DFT results

compound, symmetry, method, remark, "energy of mixing ΔE_mix (reference states: LiNbO3 and NaNbO3, both in space group R3c) [meV/atom]"
NaLiNb2O6, R3, SevenNet-0 (machine-learned potential), -, 12.68
NaLi3Nb4O12, "R3, no. 146", GGA-PBE, doubtful: it includes the strain energy of another functional's geometry, 11.41